Computed values

When Cu substituting for Si (Cu<sub>Si</sub>) in 3C-silicon carbide (space group F-43m) (3C polytype, charge -2, spin 1/2, about C1 symmetry, nucleus: C with 3 Si at 1.80 to 1.82 Å and 1 Cu at 2.04 Å, 2.04 Å from the atom with the most spin) is calculated with hybrid DFT (HSE06), the principal ¹³C hyperfine value (smallest in size) is 2.58 MHz, the principal ¹³C hyperfine value (middle in size) is 3.85 MHz, the principal ¹³C hyperfine value (largest in size) is 17.9 MHz and the core-polarization part of the isotropic ¹³C hyperfine coupling is -4.91 MHz.

When the Au–Mn complex (Au<sub>Si</sub>–Mn<sub>i</sub>) in silicon-I (charge 0, spin 2, about Cs symmetry, nucleus: Mn with 9 Si at 2.50 to 2.77 Å and 1 Au at 2.54 Å, part of the defect and with the most spin) is calculated with hybrid DFT (HSE06) (remark: transition-metal guests' couplings missed their lab check; sensitive to the k-mesh; rough, as it's sensitive to the k-mesh; the orbital term is left out, and may be large), the isotropic ⁵⁵Mn hyperfine coupling a is -58.3 MHz and the axial ⁵⁵Mn hyperfine coupling b (A∥ = a + 2b) is 2.33 MHz.

We ran r²SCAN+rVV10 on Si<sub>2</sub>H<sub>6</sub> adsorbate on a bare m-HfO<sub>2</sub>(001) slab (coverage 0.95 per nm², reacted: split into Si2H5 (on Hf and O) and H (on Hf), 1 Si-H bond opened) (remark: not checked against measurements; the surface is metastable, as it has a lower form; other products may be lower) and found that its reactive adsorption energy from the gas (negative if exothermic) is -2.13 eV.

We ran transition-state theory on PBEsol with r²SCAN+rVV10's prefactor on an isolated Pt adatom at the B-type step (triangular microfacet) on Os(0001) (remark: the same calculation in r2SCAN+rVV10 missed its lab check on barriers) and found that its rate per path of hopping on the terrace (25 °C) is 510000 s⁻¹, its rate per path of hopping on the terrace (100 °C) is 1.1e+07 s⁻¹, its rate per path of hopping on the terrace (250 °C) is 3.5e+08 s⁻¹ and its rate per path of hopping on the terrace (400 °C) is 2.4e+09 s⁻¹.

We ran PW6B95-D3(BJ)//ωB97X-D3(BJ) on the reaction of Ta(OH)F<sub>4</sub> with H<sub>2</sub>O to form Ta(OH)<sub>2</sub>F<sub>3</sub> and HF in the gas phase (remark: the same calculation in ωB97M-V missed its lab check on transition metals' reaction enthalpies) and found that its reaction enthalpy at 298 K is 30.4 kJ/mol.

We ran hybrid DFT (HSE06) on the oxygen interstitial (O_i) in the vicinity of the Al<sub>2</sub>O<sub>3</sub>–4H-SiC(0001) interface (5.0 Å inside 4H-SiC at interface 2 with Al<sub>2</sub>O<sub>3</sub> (C face, (000-1)), bonds to 1 C plus 2 Si in the +2 charge state and to 3 Si in the -2 charge state) (remark: one site in one model; involves a charge that breaks a bond of the interface's own; this method missed its lab check; includes rebonding) and found that its vertical level above valence band of 4H-SiC (charge -1 to -2) is 2.52 eV, its vertical level above valence band of 4H-SiC (charge -2 to -1) is 0.68 eV, its relaxation energy after the vertical transition (charge -2 to -1) is 2.29 eV and its mass-weighted displacement ΔQ between the charge states (-1/-2) is 17.8 amu^½ Å.

We ran hybrid DFT (HSE06) on Cd on In's site in bixbyite In2O3 (space group Ia-3) (charge 0, spin 1/2, on the In site with 6 O at a mean 2.19 Å, about C2 symmetry, nucleus: In with 6 O at 2.14 to 2.23 Å, 4.33 Å from the atom with the most spin, mean of 2 alike) (remark: the sign means little, as η is near 1) and found that its quadrupole coupling eQVzz/h of ¹¹⁵In is 124 MHz and its field-gradient asymmetry η is 0.97.

We ran DFT-PBEsol on an isolated Al adatom at the B-type step (triangular microfacet) on Ir(111) and found that its energy at the step's foot relative to the terrace is -0.998 eV.

We ran r²SCAN+rVV10 on the Ni adatom at the Se surface of suspended single-layer Janus 2H-MoSSe (remark: such values missed their lab check) and found that its transition level above valence band (+1/0) is -0.08 eV, its transition level below conduction band (+1/0) is 1.75 eV and its transition level relative to the vacuum level (+1/0) is -5.96 eV.

We ran r²SCAN + one-dimensional multiphonon theory with HSE06 coupling on F on O's site next to a vacancy of O in α-Al2O3 (space group R-3c) (net spin 0 μB at charge +1 and 1 μB at charge 0, in a metastable form at charge +1) (remark: from an extrapolated curve; such values missed their lab check badly, and real capture can be far faster) and found that its direct multiphonon capture cross-section at 300 K (electron capture at charge +1) is 1.4e-14 cm².

We ran DFT (r2SCAN) on InAlP2 (P-4m2) with C on 6.25% of the Al sites (6.8×10²⁰ cm⁻³) (ordered alloy, periodic array of neutral dopants, at the undoped r2SCAN lattice, site symmetry m, no spin-orbit coupling) (remark: not checked against measurements; another form is close in energy, and other methods may prefer it) and found that its calculated mean energy of the second-lowest minority-spin impurity band in the gap (above the valence band edge) is 1.89 eV, its calculated bottom of the second-lowest minority-spin impurity band in the gap (above the valence band edge) is 1.69 eV, its calculated top of the second-lowest minority-spin impurity band in the gap (above the valence band edge) is 2.01 eV, its filling of the second-lowest minority-spin impurity band in the gap is 0.0 %, its share on C of the second-lowest minority-spin impurity band in the gap is 13 % and its share on C's neighbors of the second-lowest minority-spin impurity band in the gap is 24 %.

We ran rev-vdW-DF2 on the band of the bend of CH bonded to two C and Ru (the 4th highest in wavenumber of 4 such; 6 modes per cell) at the reacting site before the step O-H* + O-Ru(C5H5)* → (O)2Ru* + CpH (earlier: RuCp2 binds at O-H and loses Cp as CpH) on amorphous SiO2 with 4.1 OH per nm² (1.5 nm² cell) (remark: such values missed their lab check in r2SCAN+rVV10; one small patch, and a learned potential made the glass) and found that its harmonic wavenumber (intensity-weighted mean) is 823 cm-1.

When Sb diffusing by the vacancy mechanism in ruthenium monosilicide (space group Pm-3m) (substituting for Si, as a complex with a vacant Si site) is calculated with DFT (r2SCAN) (remark: not checked against measurements), the solute-vacancy binding energy (positive if they attract) is 0.57 eV.

We ran HSE06 at r²SCAN's lattice on the S–H complex (S<sub>As</sub>–H<sub>i</sub>) in CuAu-I ordered InGaAs<sub>2</sub> (space group P-4m2) (In and Ga in alternate (001) planes (the real alloy is mostly random), charge 0, Cs symmetry, local vibrational mode: the 3rd highest of 5, a bend or wag of H across its bond to Ga) and found that its harmonic wavenumber (64-site cell, one k-point) is 698 cm-1.

We ran r²SCAN+rVV10 on the band of the antisymmetric Hf-O stretch of O bonded to Hf and Zr (mixed with the Zr-O stretch of O bonded to Hf and Zr; antisymmetric Zr-O stretch of O bonded to Hf and three Zr; 2 modes per cell) at the reacting site after the step O-H* + O-HfCl3* → (O)2HfCl2* + HCl (earlier: HfCl4 binds at O-H and loses Cl as HCl) on hydroxylated monoclinic ZrO<sub>2</sub>(-111) (bridging OH density 4.5 nm⁻²) (cell area 1.3 nm²) (remark: not checked against measurements; the product may have lower forms; less sure, as it couples to atoms that were held) and found that its infrared intensity (per cell, field normal to the surface) is 6.5 km/mol.

We ran r²SCAN+rVV10 on the band of the symmetric C-H stretch of CH3 bonded to Al (one mode per cell) at the reacting site after the step O-H* + O-AlMe2* → (O)2AlMe* + CH4 (earlier: AlMe3 monomer binds at O-H and loses Me as CH4) on a-InGaZnO<sub>4</sub> with 6.9 surface OH sites per nm² (cell area 1.2 nm²) (remark: one small patch, and a learned potential made the glass; noisy force constants; the product may have lower forms) and found that its Cartesian force constant between the bond's two atoms (along the bond) is 29.8 eV/Å².

When iridium at the Σ17 (530)[001] symmetric tilt boundary of bcc Mo (solute concentration at the boundary of 1 atom/0.87 nm²) is calculated with RPBE (remark: only its sign in r2SCAN was checked against measurements), the Rice-Wang change in the work of separation per solute atom (negative if embrittling) (solute at its most stable site on either fracture surface) is 0.12 eV.

When Cd on Ga's site next to Si on Ga's site in wurtzite GaN (space group P63mc) (charge 0, atom: Si with 4 N at 1.73 to 1.79 Å, part of the defect) is calculated with r²SCAN ΔSCF (remark: such values missed their lab check; the frozen core may make Si's shifts 10 to 20% too large), the core-level Si 2p binding-energy shift (relative to Si on Ga's site at charge +1) is -0.54 eV, the initial-state part of the Si 2p shift (relative to Si on Ga's site at charge +1) is -0.54 eV and the final-state (screening) part of the Si 2p shift (relative to Si on Ga's site at charge +1) is 0.00 eV.

When strontium fluoride (space group Fm-3m) (fluorite phase, (111)[11-2] shear deformation with the remaining strain components free to relax) is calculated with DFT (r2SCAN), the lowest phonon frequency (over a small supercell's wavevectors without the translations, negative if imaginary, at 21% shear strain) is 1.62 THz.

When an ordered monolayer of the sulfonic acid C18H38O3S (R-SO3H → RSO3* + H*, R = octadecyl, H* on a surface anion) on clean hexagonal La<sub>2</sub>O<sub>3</sub>(0001) slab (molecular coverage 4.99 nm⁻², 2 per periodic cell) is calculated with BEEF-vdW on rev-vdW-DF2 geometries (remark: this kind of calculation missed its lab check; such changes were mostly too negative; includes a rearrangement of the surface), the change in work function on coating (the step in the vacuum level, with no band bending) is 0.03 eV.

We ran DD-RSH-CAM + a hydrogenic model with r²SCAN's band mass on interstitial Au in zinc-blende CdS (space group F-43m) (remark: a lower state may be missing; spin-orbit coupling matters here, and is left out; less sure for a partly filled d or f shell; this method missed its lab check) and found that its transition level above valence band (+1/0) is 2.65 eV and its transition level below conduction band (+1/0) is 0.03 eV.

When the reaction Ru(C2H5)Cp(CO)2* + O* → Ru(cyclo[CCHCHCHCH])(C2H5)(CO)2* + OH* on Ru(10-15) precovered with 5.9 O per nm² (surface cell area 1.69 nm²) is calculated with RPBE//rev-vdW-DF2 (remark: the barrier may be far too high, as the path may not begin at the reactant's lowest pose; the layer rearranges into a higher form than its reference, and a lower one may exist; the search may have missed a lower arrangement of the layer; the clean surface's cell may differ in width), the energy of the transition state less that on the clean surface, both relative to the gas is 1.97 eV.

We ran TASK on the S-decorated V_O near the interface between amorphous Al<sub>2</sub>O<sub>3</sub> and the (-201) face of β-Ga<sub>2</sub>O<sub>3</sub> (1.1 Å into the a-Al<sub>2</sub>O<sub>3</sub> from interface 1) (remark: one site in one model; shallow levels aren't counted; the passivant doesn't stay bonded at the defect; includes a wider rearrangement of the stack; a more oxidized form may be more stable; its depth differs with its charge) and found that its stable charge with the Fermi level at the VBM of β-Ga2O3 is 6 e and its stable charge with the Fermi level at the CBM of β-Ga2O3 is 0.00 e.

We ran PBEsol ΔSCF on r²SCAN+rVV10 geometries on an N atom (bonded to O and Co, and to 2 Cu of the surface) of intact adsorbed Co(CO)3(NO) on bare Cu(111) surface (at a coverage of 1.14/nm²) (remark: not checked against measurements) and found that its core-level N 1s binding-energy shift (relative to N bonded to O and Co in gaseous Co(CO)3(NO), after adding the adsorbate-free surface's work function) is -4.91 eV.

When CoH(PF<sub>3</sub>)<sub>4</sub>* dissociation to Co(PF<sub>3</sub>)<sub>4</sub>* and H* on the Co/Si-terminated CoSi(100) surface at a preadsorbed P coverage of 5.1 nm⁻² (surface cell area 1.56 nm²) is calculated with RPBE//rev-vdW-DF2 (remark: this method puts whole depositions too far uphill; the surface itself rearranges), the reaction energy (each species adsorbed separately) is 0.95 eV.

When an ordered monolayer of the sulfonic acid C4H10O3S (R-SO3H → RSO3* + ½ H2, R = butyl) on clean nickel (111) surface (molecular coverage 4.81 nm⁻², 1 per periodic cell) is calculated with rev-vdW-DF2 (remark: this kind of calculation missed its lab check), the monolayer thickness (from the uncoated surface's top atom to the molecules', not counting H) is 7.3 Å.

We ran RPBE//r²SCAN+rVV10 on the reaction S(g) → S(surface) on rearranged form of bare C54-TiSi2(001), after adsorbing 3.8 S per nm² (1.57 nm² cell) (remark: not checked against measurements; a rebuilt layer, which a real surface needn't reach) and found that its mean reaction energy (from zero up to this coverage) is -4.61 eV.

When atomic Al adsorbed on Al-terminated RuAl(100) precovered with 14.9 Al per nm² (surface cell area 1.61 nm²) is calculated with optB88-vdW//rev-vdW-DF2 (remark: the same calculation in rev-vdW-DF2 missed its lab check on clean surfaces; the layer is metastable; the clean surface's cell may differ in width), the change in adsorption energy from the clean surface (positive if weaker) is -0.73 eV.

We ran DFT (r2SCAN) on wurtzite ZnO with Be on 8.33% of the cation sites ((0001) film at +3% biaxial strain, one quasi-random Zn44Be4O48 cell, single domain) (remark: not checked against measurements) and found that its elastic constant C11 is 204 GPa, its elastic constant C12 is 108 GPa, its elastic constant C13 is 103 GPa, its elastic constant C33 is 174 GPa and its elastic constant C44 is 49 GPa.

When Si substituting for In (Si<sub>In</sub>) in InAl<sub>3</sub>As<sub>4</sub> (space group P-43m) (ordered structure, atoms exchanged with the bulk elements) is calculated with r²SCAN with HSE06 band edges (remark: not checked against measurements), the formation energy with Fermi level in mid gap is 0.87 eV and the most stable charge with Fermi level in mid gap is 1 e.

We ran r²SCAN+rVV10 on Ca,Nb co-doped antipolar orthorhombic Pbca HfO<sub>2</sub> with 6.25% Ca and 12.5% Nb on the cation sites (cell and ions relaxed to zero stress, single Hf<sub>26</sub>Nb<sub>4</sub>Ca<sub>2</sub>O<sub>64</sub> SQS cell) and found that its effective coordination number of O is 3.3 and its mean bond length of O is 2.120 Å.

When an O atom (bonded to 3 Ga; 3.85 Å from the defect) at an O vacancy holding two H (charge +2; as one H on metal and a hydroxyl; the missing O was bonded to 3 Ga; nearest metals Ga at 1.8 Å, Ga at 1.9 Å, Ga at 2.3 Å, Ga at 3.0 Å and Ga at 3.7 Å) in amorphous form of Ga<sub>2</sub>O<sub>3</sub> is calculated with LAK on r²SCAN geometries (remark: such values missed their lab check; a learned potential made the glass), the quadrupole coupling C_Q of ¹⁷O is 4.42 MHz.